Computed values

When an In2AlNAs2(11-20) slab in P3m1 (film thickness 5.9 Å) is calculated with r²SCAN+D3(BJ)-ATM, the surface energy is 0.76 J/m².